Simulation summary

According to LDA, Ge₃N₄ in I-43d, #220 has a calculated Eg of 2.42 eV.

At the PBEsol level, Ti₆HfN₇ in I4/mmm, #139 (ε_biax = +2% in the (001) plane, all other strains zero) shows a calculated Eg of 0.00 eV.

At the PBEsol level, AlBNAs in R3m, #160 (ε_biax = -2.25% in the (10-10) plane, all other strains zero) shows a ΔE vs. the undeformed cell of 16.53 meV atom⁻¹ and an average in-plane stress (tensile positive) of -9.848 GPa.

According to PBEsol, ordered Ge₀.₁₂₅Si₀.₈₇₅C in R3m, #160 has an effective mass of electrons of 0.45 m_e.